Calculated properties

r²SCAN gives Mn incorporated on the Sn sublattice in chalcopyrite ZnSnAs2 [I-42d] (1 of 10 replaced) (remark: doubtful: the moment doesn't fit the electron count, so bands are partly filled on this k-mesh) a net spin moment of the cell of 3.154 μB and a largest spin moment on one atom of 3.600 μB.
PBEsol gives Fe substituting for Pt (site 2 of 2) in a sheet of HfPt3Se8 (1 in 9) (remark: doubtful: the moment doesn't fit the electron count, so bands are partly filled on this k-mesh) a net spin moment of the cell of 1.703 μB and a largest spin moment on one atom of 1.412 μB.
PBEsol+U gives Ni incorporated on the Fe sublattice in H2FePO5 [C2/c] (1 of 4 replaced) (remark: not the ground state) a net spin moment of the cell of 16 μB and a largest spin moment on one atom of 4.348 μB.
PBEsol gives Se incorporated on the Br sublattice in CsO3Br [R3m] (1 of 9 replaced) a net spin moment of the cell of 1 μB and a largest spin moment on one atom of 0.190 μB.
PBEsol predicts that P incorporated on the O sublattice (site 1 of 2) in Sc2CoSnO6 [R3] (1 of 24 replaced) has a net spin moment of the cell of 11 μB and a largest spin moment on one atom of 2.522 μB.
HSE06 gives Mn incorporated on the Cu sublattice in HfPt6Cu [P4/mmm] (1 of 4 replaced) (remark: doubtful) a net spin moment of the cell of 5.408 μB.
r²SCAN predicts that a neutral S vacancy in CaSO4 [P6422] (54-atom cell) has a net spin moment of the cell of 2 μB and a largest spin moment on one atom of 0.393 μB.
rVV10 gives Sn incorporated on the Ga sublattice in GaPSe4 [P-42c] (1 of 4 replaced) a net spin moment of the cell of 0.920 μB and a largest spin moment on one atom of 0.116 μB.
PBEsol predicts that a neutral missing Cd atom (site 1 of 3) in Cd3InAlO6 [R3m] (33 atoms/cell) has a net spin moment of the cell of 2 μB and a largest spin moment on one atom of 0.419 μB.
LDA gives a neutral Cl-on-S antisite in Mn2SCl2 [C2/m] (30-atom cell) (remark: doubtful) a net spin moment of the cell of 0.000 μB and a largest spin moment on one atom of 4.570 μB.
PBEsol predicts that a neutral missing C atom in a sheet of CoC4N2H4Cl2 (26 atoms/cell) (remark: doubtful: the moment doesn't fit the electron count, so bands are partly filled on this k-mesh) has a net spin moment of the cell of 3.333 μB and a largest spin moment on one atom of 1.383 μB.
r²SCAN+rVV10 gives I incorporated on the Se sublattice (site 2 of 3) in monoclinic As2Se3 (1 of 24 replaced) a net spin moment of the cell of 1 μB and a largest spin moment on one atom of 0.331 μB.
LDA gives a neutral interstitial Cu atom in GaPO2S2 [P1] (36 atoms/cell) (remark: doubtful) a net spin moment of the cell of 0.001 μB and a largest spin moment on one atom of 0.000 μB.
PBEsol predicts that a neutral interstitial H atom in LiMnSb [P4/nmm] (24 atoms/cell) (remark: doubtful: this method may have relaxed the cell to another structure than the given one) has a net spin moment of the cell of 0.111 μB.
r²SCAN+D4 gives Zn incorporated on the Cu sublattice in CaCu2O4 [Pmna] (1 of 8 replaced) a net spin moment of the cell of 1 μB and a largest spin moment on one atom of 0.228 μB.
r²SCAN+rVV10 predicts that Zn substituting for Cu (site 1 of 3) in Cu3Mo2O9 [P-1] (1 in 6) has a net spin moment of the cell of 5 μB and a largest spin moment on one atom of 0.680 μB.
r²SCAN gives a neutral missing F atom in Rb2CaNiF6 [Fm-3m] (30 atoms/cell) a net spin moment of the cell of 5 μB and a largest spin moment on one atom of 1.763 μB.
vdW-DF2 gives Cl incorporated on the O sublattice (5-fold site) in perovskite YTiO3 [Pnma] (1 of 24 replaced) (remark: doubtful: the moment doesn't fit the electron count, so bands are partly filled on this k-mesh) a net spin moment of the cell of 7.524 μB and a largest spin moment on one atom of 0.956 μB.
r²SCAN predicts that Al substituting for Ga (4-fold site) in SrFeGa4 [Pmma] (1 in 16) (remark: doubtful: a label or description may not fit the structure that was computed) has a net spin moment of the cell of 6.202 μB.
PBEsol predicts that As incorporated on the Se sublattice (next to 1 Cr, 3 Na and 2 Sc) in Na2ScCrSe4 [P2/m] (1 of 16 replaced) has a net spin moment of the cell of 11 μB and a largest spin moment on one atom of 2.904 μB.
r²SCAN gives a neutral Y vacancy in Y2Sc2In3N7 [C2/m] (42-atom cell) (remark: doubtful: the moment doesn't fit the electron count, so bands are partly filled on this k-mesh) a net spin moment of the cell of 2.28 μB and a largest spin moment on one atom of 0.378 μB.
r²SCAN predicts that Eu incorporated on the La sublattice in delafossite LaCuO2 [R-3m] (12.5% Eu doping) has a net spin moment of the cell of 6 μB and a largest spin moment on one atom of 6.177 μB.
PBEsol predicts that Re incorporated on the W sublattice in Ba3W2O9 [R-3c] (1 of 4 replaced) (remark: doubtful: the cell isn't fully relaxed) has a net spin moment of the cell of 1 μB and a largest spin moment on one atom of 0.391 μB.
PBEsol predicts that a neutral missing O atom (site 5 of 7) in PbFe2P4O14 [P-1] (42 atoms/cell) (remark: not the ground state) has a net spin moment of the cell of 20 μB and a largest spin moment on one atom of 3.960 μB.